Simulation summary

Si$_{3}$Ge (P-4m2) doped with aluminum to 7.5×10²⁰ cm⁻³ (2.08% of the silicon sites), ordered alloy, periodic array of neutral dopants, site beside 2 Si and 2 Ge, at the undoped r2SCAN lattice, site symmetry mm2, no spin-orbit coupling | HSE06 on r²SCAN geometries (remark: not checked against measurements; another form is close in energy, and other methods may prefer it) | M$_{rms}$·V$_{cell}$ for dopant scattering of holes (q = 0.57 Å⁻¹, states 0.32 eV from E$_{v}$) 86 eV Å³
Mo-site-doped 2H-MoS$_{2}$ (P63/mmc) with an atomic ratio Nb/(Mo + Nb) of 2% (3.7×10²⁰ cm⁻³), layered crystal in bulk form, neutral dopant superlattice, r2SCAN+rVV10 cell parameters of the undoped host, SOC excluded | r²SCAN on r²SCAN+rVV10 geometries (remark: not checked against measurements) | M$_{rms}$·V$_{cell}$ for dopant scattering of holes (q = 0.46 Å⁻¹, states 0.31 eV from E$_{v}$) 100 eV Å³
Si3Ge (P-4m2) with B on 3.12% of the Ge sites (3.8×10²⁰ cm⁻³), ordered alloy, periodic array of neutral dopants, at the undoped r2SCAN lattice, no spin-orbit coupling | TASK on r²SCAN geometries (remark: not checked against measurements) | M$_{rms}$·V$_{cell}$ for dopant scattering of holes (q = 0.49 Å⁻¹, states 0.25 eV from E$_{v}$) 16 eV Å³
3C-SiC (F-43m) with In on 1.56% of the C sites (7.6×10²⁰ cm⁻³), periodic array of neutral dopants, at the undoped r2SCAN lattice, no spin-orbit coupling | LAK on r²SCAN geometries (remark: not checked against measurements) | M$_{rms}$·V$_{cell}$ for dopant scattering of holes (q = 0.62 Å⁻¹, states 0.14 eV from E$_{v}$) 24 eV Å³
InAs (space group F-43m) doped with 6.6×10²⁰ cm⁻³ Cd occupying 3.7% of the In sublattice, periodic impurity array (q = 0), undoped r2SCAN+rVV10 latt. params., w/o SOC | HSE06 on r²SCAN geometries (remark: not checked against measurements) | M$_{rms}$·V$_{cell}$ for dopant scattering of holes (q = 0.60 Å⁻¹, states 0.28 eV from E$_{v}$) 18 eV Å³
P-4m2 Si$_{3}$Ge doped with 1.5×10²¹ cm⁻³ Al (4.17% of the Si sites), ordered alloy, periodic array of neutral dopants, site beside 2 Si and 2 Ge, at the undoped r2SCAN lattice, site symmetry mm2, no spin-orbit coupling | TASK on r²SCAN geometries (remark: not checked against measurements; another form is close in energy, and other methods may prefer it) | M$_{rms}$·V$_{cell}$ for dopant scattering of holes (q = 0.81 Å⁻¹, states 0.34 eV from E$_{v}$) 110 eV Å³
InAs (space group F-43m) doped with 2.8×10²⁰ cm⁻³ Mg occupying 1.56% of the In sublattice, periodic impurity array (q = 0), undoped r2SCAN+rVV10 latt. params., w/o SOC | LAK on r²SCAN geometries (remark: not checked against measurements) | M$_{rms}$·V$_{cell}$ for dopant scattering of holes (q = 0.45 Å⁻¹, states 0.17 eV from E$_{v}$) 21 eV Å³
InP (space group F-43m) doped with 7.3×10²⁰ cm⁻³ Be occupying 3.7% of the In sublattice, periodic impurity array (q = 0), undoped r2SCAN+rVV10 latt. params., w/o SOC | r²SCAN (remark: not checked against measurements) | M$_{rms}$·V$_{cell}$ for dopant scattering of holes (q = 0.62 Å⁻¹, states 0.28 eV from E$_{v}$) 4 eV Å³
SiGe (space group F-43m) doped with 7.3×10²⁰ cm⁻³ Tl occupying 3.12% of the Ge sublattice, ordered alloy supercell, periodic charge-neutral doping, pristine r2SCAN lattice constants, SOC not included | HSE06 on r²SCAN geometries (remark: not checked against measurements) | M$_{rms}$·V$_{cell}$ for dopant scattering of holes (q = 0.57 Å⁻¹, states 0.34 eV from E$_{v}$) 130 eV Å³
GaAs (space group F-43m) doped with 8.1×10²⁰ cm⁻³ Be occupying 3.7% of the Ga sublattice, periodic dopants in charge state q = 0, undoped lattice parameters from r2SCAN, w/o SOC | TASK on r²SCAN geometries (remark: not checked against measurements) | M$_{rms}$·V$_{cell}$ for dopant scattering of holes (q = 0.64 Å⁻¹, states 0.34 eV from E$_{v}$) 13 eV Å³
Mg-substituted GaAs (F-43m, Ga-site dopant fraction 6.25%, dopant concentration 1.4×10²¹ cm⁻³), periodic dopants in charge state q = 0, undoped lattice parameters from r2SCAN, w/o SOC | TASK on r²SCAN geometries (remark: not checked against measurements) | M$_{rms}$·V$_{cell}$ for dopant scattering of holes (q = 0.78 Å⁻¹, states 0.29 eV from E$_{v}$) 51 eV Å³
GaAs (F-43m) with C on 1.56% of the As sites (3.4×10²⁰ cm⁻³), periodic array of neutral dopants, at the undoped r2SCAN lattice, no spin-orbit coupling | LAK on r²SCAN geometries (remark: not checked against measurements) | M$_{rms}$·V$_{cell}$ for dopant scattering of holes (q = 0.48 Å⁻¹, states 0.20 eV from E$_{v}$) 10 eV Å³